Q: What does r²SCAN give for Ti at the Σ5 (310)[001] symmetric tilt grain boundary in fcc Al (substituted for Al, areal solute concentration 3.96 atoms/nm²)?
A: The GB expansion along the plane normal, referenced to the clean GB is 0.09 Å.